DFT results

Si₂H₆ adsorbed on silicon-terminated RhSi(011) with the MnP structure (lattice axes b < a < c) and a precoverage of 12.6 Si per nm², 1.58 nm² cell; optB88-vdW//rev-vdW-DF2 (remark: the same calculation in rev-vdW-DF2 missed its lab check on clean surfaces; an adsorbed state may be short-lived; the search may have missed a lower arrangement of the layer; the clean surface was searched harder than the layer; it binds differently on the clean surface); change in adsorption energy from the clean surface (positive if weaker): 0.22 eV
Al(C₂H₅)₃* on RuAl(100) (Al-terminated) with 11.2 F per nm² pre-adsorbed, 1.07 nm² cell; r2SCAN+rVV10//rev-vdW-DF2 (remark: the same calculation in rev-vdW-DF2 missed its lab check on clean surfaces; the layer rearranges into a higher form than its reference, and a lower one may exist; it may split as it lands; it binds differently on the clean surface); change in adsorption energy from the clean surface (positive if weaker): 0.31 eV
(CH₃)₃CNH₂ adsorbed on the Mo(110) surface at an ethylbenzene precoverage of 1.7 nm⁻², 1.75 nm² cell, PhEt: ethylbenzene; r2SCAN+rVV10//rev-vdW-DF2 (remark: the same calculation in rev-vdW-DF2 missed its lab check on clean surfaces; the search may have missed a lower arrangement of the layer; the clean surface's cell may differ in width); change in adsorption energy from the clean surface (positive if weaker): 0.30 eV
ZnCl on Ru(0001) with 15.7 preadsorbed Zn atoms per nm², 1.02 nm² cell; r2SCAN+rVV10//rev-vdW-DF2 (remark: the same calculation in rev-vdW-DF2 missed its lab check on clean surfaces; an adsorbed state may be short-lived); change in adsorption energy from the clean surface (positive if weaker): 0.78 eV
Al(CH3)2Cl adsorbed on Al-terminated θ-CuAl2(001) precovered with 3.8 (Cp) per nm², 1.83 nm² cell; r2SCAN+rVV10//rev-vdW-DF2 (remark: the same calculation in rev-vdW-DF2 missed its lab check on clean surfaces; the surface itself rearranges; an adsorbed state may be short-lived; the search may have missed a lower arrangement of the layer; the clean surface's cell may differ in width; it binds differently on the clean surface); change in adsorption energy from the clean surface (positive if weaker): 0.44 eV
SiH₂I₂ on δ-Ni₂Si(100) in the b < a < c setting, Ni-terminated, precovered with I (5.7 nm⁻²), 1.05 nm² cell; RPBE//rev-vdW-DF2 (remark: the same calculation in rev-vdW-DF2 missed its lab check on clean surfaces; an adsorbed state may be short-lived; an adsorbate has partly split; it may split as it lands); change in adsorption energy from the clean surface (positive if weaker): 2.21 eV
Ni(iPr-dad)2 adsorbed on Ni/Si-terminated NiSi(111) precovered with 3.9 Cl per nm², 1.54 nm² cell, iPr-dad: 1,4-diisopropyl-1,4-diazabutadiene; r2SCAN+rVV10//rev-vdW-DF2 (remark: the same calculation in rev-vdW-DF2 missed its lab check on clean surfaces; includes a transfer of charge that depends on the cell, and is probably overstated; the search may have missed a lower arrangement of the layer; it binds differently on the clean surface); change in adsorption energy from the clean surface (positive if weaker): 0.60 eV
Rh(C₂H₄)₂(acac) adsorbed on the (211) facet of rhodium precovered with 4.5 Si per square nanometre, 1.78 nm² cell, acac: acetylacetonate; rev-vdW-DF2 (remark: this method missed its lab check on clean surfaces; it binds differently on the clean surface); change in adsorption energy from the clean surface (positive if weaker): -0.16 eV
Nb(CH₃)₃Cl₂* on NbSi₂(101̄2) (Si-terminated) with 5.2 I per nm² pre-adsorbed, 1.53 nm² cell; RPBE//rev-vdW-DF2 (remark: the same calculation in rev-vdW-DF2 missed its lab check on clean surfaces; it binds differently on the clean surface); change in adsorption energy from the clean surface (positive if weaker): -0.20 eV
I adatom on Si-terminated TaSi₂(101̄2) at an Si precoverage of 11.8 nm⁻², 1.53 nm² cell; r2SCAN+rVV10//rev-vdW-DF2 (remark: the same calculation in rev-vdW-DF2 missed its lab check on clean surfaces; the surface itself rearranges); change in adsorption energy from the clean surface (positive if weaker): 0.10 eV
CHOH on Cp-precovered Ir(111) (1.9 Cp/nm²), 1.61 nm² cell; optB88-vdW//rev-vdW-DF2 (remark: the same calculation in rev-vdW-DF2 missed its lab check on clean surfaces; the layer has a lower arrangement that the search missed; the clean surface's cell may differ in width); change in adsorption energy from the clean surface (positive if weaker): 0.14 eV
Mo((CH3)3CN)2(N(CH3)2)2 adsorbed on Si-terminated tetragonal MoSi2(112) precovered with 2.4 N(CH3)2 per nm², 1.65 nm² cell; rev-vdW-DF2 (remark: this method missed its lab check on clean surfaces; it binds differently on the clean surface); change in adsorption energy from the clean surface (positive if weaker): 0.90 eV
HI* on Al₃Ti(110) (Al-terminated) with 6.4 I per nm² pre-adsorbed, 1.4 nm² cell; optB88-vdW//rev-vdW-DF2 (remark: the same calculation in rev-vdW-DF2 missed its lab check on clean surfaces; an adsorbed state may be short-lived; the layer has a lower arrangement that the search missed); change in adsorption energy from the clean surface (positive if weaker): 0.00 eV
IrCl(CO)3 adsorbed on Si-terminated IrSi(011) (axes b < a < c) precovered with 7.6 I per nm², 1.57 nm² cell; optB88-vdW//rev-vdW-DF2 (remark: the same calculation in rev-vdW-DF2 missed its lab check on clean surfaces; an adsorbed state may be short-lived; it may split as it lands; it binds differently on the clean surface); change in adsorption energy from the clean surface (positive if weaker): 2.13 eV
Al(CH3CH(CH2)CH3)3 adsorbed on Al/Ni-terminated NiAl(110) precovered with 1.8 dmap per nm², 1.64 nm² cell, dmap: 1-dimethylamino-2-propoxide; RPBE//rev-vdW-DF2 (remark: the same calculation in rev-vdW-DF2 missed its lab check on clean surfaces; an adsorbed state may be short-lived; the clean surface was searched harder than the layer; it binds differently on the clean surface); change in adsorption energy from the clean surface (positive if weaker): -0.03 eV
AlH₃(N(CH₃)₃)* on Al/Sc-terminated Al₃Sc(111) precovered with 3.4 N(CH₃)₂ nm⁻², 1.16 nm² cell; optB88-vdW//rev-vdW-DF2 (remark: the same calculation in rev-vdW-DF2 missed its lab check on clean surfaces; the layer rearranges into a higher form than its reference, and a lower one may exist; an adsorbed state may be short-lived; it may split as it lands); change in adsorption energy from the clean surface (positive if weaker): 0.93 eV
SiH₂Cl₂* on CoSi₂(111) (Si-terminated) with 5.4 Co per nm² pre-adsorbed, 1.12 nm² cell; r2SCAN+rVV10//rev-vdW-DF2 (remark: the same calculation in rev-vdW-DF2 missed its lab check on clean surfaces; may include the slab's own magnetism; an adsorbed state may be short-lived; it may split as it lands; it binds differently on the clean surface); change in adsorption energy from the clean surface (positive if weaker): -2.11 eV
Ni(CH₂CHCH₂)₂* on NiSi₂(111) (Si-terminated) with 7.8 Cl per nm² pre-adsorbed, 1.15 nm² cell; RPBE//rev-vdW-DF2 (remark: the same calculation in rev-vdW-DF2 missed its lab check on clean surfaces; it may split as it lands; it binds differently on the clean surface); change in adsorption energy from the clean surface (positive if weaker): 1.60 eV
SiH₃* on Si-terminated tetragonal WSi₂(112) with O* preadsorbed at 12.9 nm⁻², 1.24 nm² cell; rev-vdW-DF2 (remark: this method missed its lab check on clean surfaces; the surface itself rearranges; an adsorbed state may be short-lived; may include a further rebuilding of the surface); change in adsorption energy from the clean surface (positive if weaker): 0.62 eV
MoF₄ on Si-precovered (17.7 nm⁻²), Si-terminated Mo₃Si(110), 1.35 nm² cell; rev-vdW-DF2 (remark: this method missed its lab check on clean surfaces; the surface itself rearranges; a bond is so stretched that an adsorbate may be little more than its pieces; the search may have missed a lower arrangement of the layer; the clean surface was searched harder than the layer); change in adsorption energy from the clean surface (positive if weaker): 1.41 eV
AlH(CH₃)_ad on the IrAl(110) facet terminated by both Al and Ir and already bearing Cl adatoms at an areal density of 7.8 nm⁻², 1.02 nm² cell; RPBE//rev-vdW-DF2 (remark: the same calculation in rev-vdW-DF2 missed its lab check on clean surfaces; the layer rearranges into a higher form than its reference, and a lower one may exist; a bond is so stretched that an adsorbate may be little more than its pieces); change in adsorption energy from the clean surface (positive if weaker): 0.52 eV